Calculated properties

r²SCAN with spin–orbit coupling run on calcite (calcium carbonate), mobile electrons finished: peak thermoelectric power factor per relaxation time at 300 K = 25 ×10¹⁰ W/(m K² s), peak thermoelectric power factor per relaxation time at 600 K = 46 ×10¹⁰ W/(m K² s), peak thermoelectric power factor per relaxation time at 900 K = 53 ×10¹⁰ W/(m K² s)
r²SCAN with spin–orbit coupling run on YOF in Pnma, holes finished: thermopower at 600 K for a doping level of 1e+18 cm⁻³ = 815 μV K⁻¹, thermopower at 600 K for a doping level of 1e+19 cm⁻³ = 617 μV K⁻¹, thermopower at 600 K for a doping level of 1e+20 cm⁻³ = 420 μV K⁻¹, thermopower at 600 K for a doping level of 1e+21 cm⁻³ = 234 μV K⁻¹
r²SCAN run on hexagonal ScRu₂ in P6₃/mmc, hexagonal finished: ΔVZP/V_static = 0.30 % of volume, average atomic volume at 300 K = 16.26 Å3/atom, theoretical density at a temperature of 300 K = 8.41 g/cm³, static bulk modulus B0 = 204 GPa, bulk modulus B at 0 K = 202 GPa, bulk modulus B at 300 K = 198 GPa
HSE06 with spin–orbit coupling run on monoclinic calcium pyrotantalate in C2/m, monoclinic, p-type conduction finished: thermopower at 600 K for a doping level of 1e+18 cm⁻³ = 795 μV K⁻¹, thermopower at 600 K for a doping level of 1e+19 cm⁻³ = 597 μV K⁻¹, thermopower at 600 K for a doping level of 1e+20 cm⁻³ = 401 μV K⁻¹, thermopower at 600 K for a doping level of 1e+21 cm⁻³ = 219 μV K⁻¹
r²SCAN+U run on Ba2NiO4 in I4/mmm finished: average self-force constant of Ba = 114 N/m, average self-force constant of Ni = 233 N/m, average self-force constant of O = 97 N/m
r²SCAN run on triclinic sodium pyrosulphate in P1̄, triclinic finished: static dielectric constant κ = 6
r²SCAN+rVV10 run on orthorhombic tristrontium diarsenide in Pnma, orthorhombic, calculated at 300 K finished: third- to second-order force ratio F3/F2 in percent at classical thermal displacements = 17, percent 4-phonon contribution to τ⁻¹ of heat-carrying phonons = 7, coherences' conductivity κC as a percentage of total lattice thermal conductivity = 14
r²SCAN run on cubic cobalt sulfoantimonide in P2₁3, cubic (remark: without LO-TO splitting) finished: maximum zone-center phonon frequency (no LO-TO splitting) = 354 cm-1